karelianite (vanadium sesquioxide) | DFT (LDA) | density of states within about 0.4 eV of the Fermi energy: 0.620 states/eV per atom | DOS spin polarization near E$_{F}$: 8.53 % | largest local magnetic moment (spin contribution): 0.870 μB; vs experiment: ordered moment = 1.2 μB (for V)
IrPtSi2 (P21/m), (010) surface, 7.1 Å film | DFT (LDA) (remark: doubtful: it includes the strain energy of another functional's geometry) | specific surface energy: 2.24 J/m²
ordered W$_{0.5}$Mo$_{0.5}$STe (#187), neutral S-on-W antisite, 24-atom cell | PBE+D3(BJ) | average outward displacement of the defect's nearest neighbors: 0.059 Å | maximum host-atom displacement: 0.082 Å
Si$_{5}$C(100) surface (#44), 7.1 Å film | DFT-PBEsol | average nearest-neighbour interatomic distance: 2.005 Å | vertical distance between the film's topmost and bottommost nuclei: 5.884 Å | shortest interatomic distance d$_{min}$: 1.801 Å
γ-Ag$_{5}$Zn$_{8}$, Mg atom occupying a Zn lattice site (12-fold site), 1 in 16 | DFT-PBEsol | cell parameter a: 9.260 Å | average of the 12 shortest interatomic distances from the doping site: 2.849 Å | ΔV/V (per-atom volumes): 1.077 %
RhCo(11-20) surface (#166), 6.5 Å film | DFT-PBE | WF: 4.11 eV
B6P4SbAs (C222) | LDA (VWN) (remark: doubtful: it includes the strain energy of another functional's geometry) | alloy formation enthalpy from the I-4m2 parent compounds B$_{3}$P$_{2}$As and B$_{3}$P$_{2}$Sb: 7.623 meV/atom
ordered In$_{0.75}$Al$_{0.25}$P(010) surface (#8), 4.1 Å film | revPBE | IP: 5.41 eV
Na6SbBi (P-6m2), (11-20) surface, 5.4 Å film | DFT-HSE06 | IP: 3.11 eV
ZrCuSiP (P4/nmm) | DFT-PBEsol | volume per atom: 14.8 Å^3/atom
ordered ThSi$_{0.5}$Ge$_{0.5}$ (#26) | DFT-PBEsol | density of states within about 0.2 eV of the Fermi energy: 0.617 states/eV per atom
Cu$_{2}$Al$_{5}$(010) surface (#2), 17.0 Å film | PBE+D3(BJ) | density of states within about 0.2 eV of the Fermi energy: 0.410 states/eV per atom
Sc$_{2}$TiSiO$_{7}$ (#8) | DFT-PBEsol (remark: doubtful) | harmonic mean of the directional hole effective masses: 5.115 m₀
TaNbO$_{5}$(100) surface (#31), 7.6 Å film | DFT-PBEsol | IP: 6.25 eV
ordered Ga$_{0.2}$Al$_{0.8}$ (#2), neutral B interstitial, 35-atom cell, Al-rich | SevenNet-l3i5 (machine-learned potential) | formation enthalpy: 0.67 eV
Bi$_{3}$SbTe$_{6}$ (#8), two-dimensional (2D) nanosheet, 1 layer | PBEsol+D3 | harmonic mean of the directional hole effective masses: 0.470 m₀